amorphous multicomponent oxide with In, Ga and Zn cations in a mole ratio of 1:2:1, Ga atom (bonded to 4 O; 3.42 Å from the defect) at interstitial H (charge -1; as a hydroxyl; nearest metals Zn at 2.4 Å, Ga at 2.5 Å, Zn at 2.6 Å, Ga at 2.7 Å and Zn at 2.7 Å)
functional: LAK on r2SCAN geometries
remark: such values missed their lab check; a learned potential made the glass; it may ionize in a larger cell; metals trap two of the electrons, and in HSE06 such forms are almost never as stable as charge +1
NQCC C_Q for Ga-71: 8.1 MHz

pristine Si-terminated (101) surface of C11b WSi2, cut with its top layer 0.98 Å above the next (Si) layer, primitive surface cell
functional: r²SCAN
remark: not checked against measurements
interband reflection fraction for electrons: 0.03

gas-phase dissociation GaMe2(acac)⁻ → GaMe2⁻ + acac, acac: acetylacetonato
functional: ωB97M-V//ωB97X-D3(BJ)
remark: not checked against measurements
0 K dissociation energy: 4.03 eV

Na + Nb system (two neutral atoms in free space), lowest electronic state found, relative to the separate atoms
functional: scalar-relativistic LDA
remark: not checked against measurements
V(r = 1.8 Å): 3.043 eV
V(r = 2 Å): 1.249 eV
V(r = 2.2 Å): 0.040 eV
V(r = 2.4 Å): -0.648 eV
V(r = 2.6 Å): -1.003 eV

Mo3Al [Pm-3n], antisite disorder, long-range order parameter 0.89, where 1 is ordered and 0 random, atoms at rest, averaged over directions
functional: r2SCAN + Kubo-Greenwood on PBEsol geometries
remark: not checked against measurements
ρ_res: 102 μΩ-cm

defect complex of an oxygen vacancy and an added sulfur atom near the a-HfO2/a-InGaZnO4 heterointerface, 0.8 Å into the amorphous InGaZnO4 from interface 1
functional: TASK
remark: one site in one model; shallow levels aren't counted; the passivant doesn't stay bonded at the defect; includes a wider rearrangement of the stack
lowest-formation-energy charge state with the Fermi level at the valence band edge of amorphous InGaZnO4: 4 e
defect charge state with the Fermi level at the conduction band edge of amorphous InGaZnO4: 0.00 e

aqueous conversion of [Ti(C2H3O3)(OH)3(H2O)] (distorted octahedral, singlet, ligand bound by 1 alcohol OH and 1 carboxyl O, protonated at coordinated alcohol O) to [Ti(C2H2O3)(OH)2(H2O)2] (octahedral, singlet, ligand bound by 1 alcohol O and 1 carboxyl O), balanced by liquid water; ligand, in any protonation state: glycolate
functional: ωB97M-V/SMD//B3LYP-D4 with no outer waters
remark: not checked against measurements
ΔG°(25 °C): -5.3 kJ/mol

HBr adspecies on the Si termination of C54 TiSi2(111)
functional: rev-vdW-DF2
remark: this method missed its lab check on binding energies
ΔG_ads (harmonic approximation, 200 °C, 10 Pa): 0.75 eV
ΔG_ads (harmonic approximation, 300 °C, 10 Pa): 0.95 eV
ΔG_ads (harmonic approximation, 400 °C, 10 Pa): 1.15 eV

SiH3OC(CH3)(CHC(CH3)(O)) on Mo(321)
functional: RPBE//rev-vdW-DF2
remark: the same calculation in rev-vdW-DF2 missed its lab check; a lower, chelated state may have been missed; some starts fell apart, so it may be short-lived
binding energy to the surface (negative if bound): -2.53 eV
E_f (vs. CH4(g), H2O(g), SiH4(g), H2(g)): 3.67 eV

tetragonal YAu2Si2 [I4/mmm], (111) top surface, current along [1-10], single crystal with fully diffuse surfaces
functional: r2SCAN + a Boltzmann size-effect model
remark: not checked against measurements; its bulk resistivity comes from a calculation that missed its lab check
electrical resistivity at T = 295 K for a square cross-section interconnect line with 5 nm width: 50.5 μΩ-cm
electrical resistivity at T = 295 K for a square cross-section interconnect line with 10 nm width: 34.4 μΩ-cm
electrical resistivity at T = 295 K for a square cross-section interconnect line with 20 nm width: 26.2 μΩ-cm

amorphous SiO2 surface with an OH density of 4.1 nm⁻², tricarbonyl(1,3-cyclohexadiene)ruthenium adsorbed on a full inhibitor layer of bis(dimethylamino)dimethylsilane (bound by SiMe2(NMe2)2 + H* → SiC4H12N* + C2H7N; 2.1 per nm²), 1.45 nm² cell
functional: transition-state theory on HSE06-D3(BJ)//r2SCAN+rVV10
remark: not checked against measurements; one patch of a glass that a learned potential made; the slab has a lower form; with estimated vibrations
Arrhenius activation energy E_a,des for desorption of the intact molecule, T = 250 °C: 0.67 eV
base-10 logarithm of the rate constant for desorption of the intact molecule in s⁻¹ at 150 °C: 10.0
base-10 logarithm of the rate constant for desorption of the intact molecule in s⁻¹ at 250 °C: 11.6
base-10 logarithm of the rate constant for desorption of the intact molecule in s⁻¹ at 350 °C: 12.6

4H-silicon carbide, defect pair of substitutional P on the Si site and substitutional O on the C site, 4H polytype, charge +1, Cs symmetry, atom: the defect's O, with 3 Si as neighbours
functional: PBEsol at r2SCAN's lattice
Einstein wavenumber ν̃_E in the stiffest direction with the remaining atoms held fixed: 541 cm⁻¹

hafnon (hafnium silicate), substitutional C on the O site, with the pure elements as reservoirs
functional: HSE
remark: an unsure finite-size correction; not checked against measurements
formation energy E_f of the defect with charge +6 for a Fermi level at the top of the valence band: -5.05 eV

Nb adatom on freestanding h-BN monolayer with a one-ring, six-atom pore, 6 rim atoms each bonded to one H, at the transition state for passing through
functional: r2SCAN+rVV10
out-of-plane distance from the center plane of the sheet: 0.09 Å
electrons lost by Nb according to Bader charge analysis: 0.78 e
Hirshfeld magnetic moment of Nb: 2.42 μ_B
net spin moment: 3 μ_B
minimum Nb–H separation: 1.82 Å
minimum Nb–B separation: 2.20 Å

single Pt atom on freestanding pristine monolayer HfS2 in the 1T phase
functional: HSE06+rVV10 on r2SCAN+rVV10 geometries
remark: not checked against measurements; may not be converged
E_b for penetration through the sheet, from the landing site: 2.51 eV

beta-silicon nitride, defect pair of H at an interstitial site and a Si-on-N antisite defect, charge +1, spin 1/2, on the N site with 3 Si at a mean 1.74 Å, about Cs symmetry, nucleus: N with 3 Si at 1.68 to 1.73 Å, 3.12 Å from the atom with the most spin
functional: DD-PBE0 on HSE06 geometries
remark: this charge is never the stable one
¹⁴N isotropic hyperfine coupling constant: 14.9 MHz
b(¹⁴N) in A∥ = a + 2b: 2.14 MHz
quadrupolar coupling constant C_Q for nitrogen-14: -2.01 MHz
atomic spin population (Voronoi partitioning): 0.047 electrons